DFT results

formula  space group  case  theory  atomic volume [Å³/atom]
VMo3  Fm-3m  at 2.5 GPa  DFT-r2SCAN  15